{"compound": "MgRuSi", "space_group": "Pnma", "method": "r²SCAN", "minimum Ru–Si interatomic distance [angstrom]": 2.37, "minimum Mg–Si interatomic distance [angstrom]": 2.76}
{"compound": "CGeSc2Y", "space_group": "P4/mmm", "method": "r²SCAN", "minimum Sc–C interatomic distance [angstrom]": 2.23, "minimum Y–C interatomic distance [angstrom]": 2.39, "minimum Y–Ge interatomic distance [angstrom]": 3.16}
{"compound": "Sr3Au4Ga4", "space_group": "Immm", "method": "r²SCAN", "minimum Au–Ga interatomic distance [angstrom]": 2.55, "minimum Sr–Au interatomic distance [angstrom]": 3.34, "minimum Sr–Ga interatomic distance [angstrom]": 3.41}
{"compound": "HfTiCSb", "space_group": "P-3m1", "method": "r²SCAN", "minimum Ti–C interatomic distance [angstrom]": 2.20, "minimum Hf–C interatomic distance [angstrom]": 2.28, "minimum Ti–Sb interatomic distance [angstrom]": 2.87}
{"compound": "silicon dioxide (SiO2)", "space_group": "P2/c", "method": "r²SCAN", "minimum Si–O interatomic distance [angstrom]": 1.60}
{"compound": "AcDy2Na3Te6", "space_group": "C2/m", "method": "r2SCAN+rVV10", "minimum Dy–Te interatomic distance [angstrom]": 3.09, "minimum Na–Te interatomic distance [angstrom]": 3.13, "minimum Ac–Te interatomic distance [angstrom]": 3.28}
{"compound": "BiSSc2", "space_group": "R-3m", "method": "r²SCAN", "minimum Sc–S interatomic distance [angstrom]": 2.65, "minimum Sc–Bi interatomic distance [angstrom]": 2.96}
{"compound": "GdHgKTe3", "space_group": "Cmcm", "method": "r2SCAN+rVV10", "minimum Hg–Te interatomic distance [angstrom]": 2.79, "minimum Gd–Te interatomic distance [angstrom]": 3.13, "minimum K–Te interatomic distance [angstrom]": 3.56}